Calculated properties

Compound; Space group; Method; Largest atomic moment [μB]; Magnetisation [T]; Lead of parallel spins over the best other order [meV per magnetic atom]
Rb8Rh2O9; P-1; r2SCAN; 1.42; 0.00; -63